First-principles data

- a layer of atomic N on the Si-terminated TaSi2(10-12) surface, 4.9 N atoms/nm²: RPBE on rescaled rev-vdW-DF2 geometries (remark: the same calculation in rev-vdW-DF2 missed its lab check on pure metals) layer adsorption energy per N atom, referenced to NH$_3$(g) minus 3/2 H$_2$(g), exothermic negative 0.13 eV